First-principles data

wurtzite GaN (P6₃mc, No. 186), Fe–N defect pair (Fe_Ga–Nᵢ), charge 0, spin 2, about Cs symmetry, nucleus: Ga with 4 N at 1.86 to 1.92 Å, 3.49 Å from the atom with the most spin
functional: hybrid DFT (HSE06)
remark: the isotropic part lacks core polarization
smallest-magnitude principal value of the ⁶⁹Ga hyperfine tensor: -15.4 MHz
intermediate-magnitude principal value of the ⁶⁹Ga hyperfine tensor: -16.3 MHz
principal value of A(⁶⁹Ga) with the greatest magnitude: -23.7 MHz